Simulation summary

| Compound | Method | Remark | Ga character of the highest occupied state [%] | Zn character of the highest occupied state [%] | O character of the highest occupied state [%] |
|---|---|---|---|---|---|
| amorphous gallium zinc oxide with Ga:Zn = 1:1 | HSE | a learned potential made the glass | 2 | 17 | 81 |
| amorphous gallium zinc oxide with Ga:Zn = 1:5 | HSE | a learned potential made the glass | 0 | 19 | 80 |